When K$_{2}$PtBr$_{4}$ (P4/mmm) is calculated with r²SCAN+rVV10, the calculated lowest direct bandgap including spin-orbit interaction is 1.41 eV.
When Sr$_{3}$La$_{2}$UAs$_{6}$ (C2/m) is calculated with r²SCAN+rVV10, the calculated lowest direct bandgap including spin-orbit interaction is 0.56 eV.
We ran r²SCAN+rVV10 on Tl$_{3}$In$_{2}$I$_{5}$ (C2/m) and found that its calculated lowest direct bandgap including spin-orbit interaction is 1.49 eV.
We ran r²SCAN+rVV10 on KSn5Br11 (C2/m) and found that its calculated lowest direct bandgap including spin-orbit interaction is 2.23 eV.
We ran r²SCAN+rVV10 on Ca5Sn2Te2 (Cmce) and found that its calculated lowest direct bandgap including spin-orbit interaction is 1.13 eV.
We ran r²SCAN+rVV10 on HgSb$_{2}$Se$_{4}$ (C2/m) and found that its calculated lowest direct bandgap including spin-orbit interaction is 0.77 eV.
When CsLiUF$_{8}$ (I$\bar{4}$) is calculated with r²SCAN, the calculated lowest direct bandgap including spin-orbit interaction is 2.75 eV.
We ran r²SCAN+rVV10 on TlAuH$_{2}$Cl$_{8}$ (P$\bar{1}$) and found that its calculated lowest direct bandgap including spin-orbit interaction is 1.90 eV.